Simulation summary

Q: What does r2SCAN molecular dynamics give for one impact of a neutral 8 eV He atom on bare W(100) (incident along the normal, on a line that passes 0.93 Å from W at the top and 1.44 Å from W 1.5 Å below the top, slab at 0 K, depths below the host's highest atom, negative above it) (remark: one trajectory, not a mean)?
A: The instantaneous penetration depth of the projectile at 0.7 fs is -3.37 Å, the instantaneous penetration depth of the projectile at 4 fs is -2.72 Å, the instantaneous penetration depth of the projectile at 7.3 fs is -2.07 Å, the instantaneous penetration depth of the projectile at 10.7 fs is -1.42 Å, the instantaneous penetration depth of the projectile at 14.7 fs is -0.84 Å and the instantaneous penetration depth of the projectile at 15.4 fs is -0.78 Å.